Compound	Space group	Theory	Photon energy hν at the 1 per micron onset of direct absorption [eV]	Computed offset of the absorption onset above the band gap [eV]	Photon energy hν at the 10 per micron onset of direct absorption [eV]	α_dir(589 nm) [per μm]	Maximum theoretical PV efficiency for a 0.5-micrometer-thick absorber (direct absorption only) [%]
monoclinic CsFeAsF6	C2	r2SCAN+U shifted to the HSE06 gap	5.51	1.43	6.08	0.00	0.0
rhombohedral K5AtCl4	R-3m	r2SCAN+rVV10 shifted to the HSE06 gap	4.03	0.16	5.91	0.00	0.1
monoclinic K2HfCl8	C2/m	r2SCAN+rVV10 shifted to the HSE06 gap	4.56	0.16	4.66	0.00	0.0
BaSiSe3	P21/c	r2SCAN+rVV10 shifted to the HSE06 gap	3.32	0.11	3.86	0.00	2.0
orthorhombic CsPbBr3	-	r2SCAN shifted to the HSE06 gap+SOC	3.29	0.10	3.81	0.00	2.2
monoclinic Na2BeF4	P2_1/c	r2SCAN shifted to the HSE06 gap	9.50	0.28	9.92	0.00	0.0
triclinic C7H9BrClNO4	P-1	r2SCAN+rVV10 shifted to the HSE06 gap	5.21	0.25	5.26	0.00	0.0
triclinic C14H32Br6P2Se	P-1	r2SCAN+rVV10 shifted to the HSE06 gap	3.25	0.11	3.96	0.00	2.2
rhombohedral Rb3VO3S	R3c	r2SCAN+rVV10 shifted to the HSE06 gap	4.53	0.01	4.66	0.00	0.0
Sr3CdF8	I4/mmm	r2SCAN shifted to the HSE06 gap	7.64	0.34	8.08	0.00	0.0
monoclinic CaMg2Al2N4	Cm	r2SCAN shifted to the HSE06 gap	3.87	0.46	4.55	0.00	0.5
triclinic C13H16N4O3	P-1	r2SCAN+rVV10 shifted to the HSE06 gap	4.83	0.06	4.84	0.00	0.0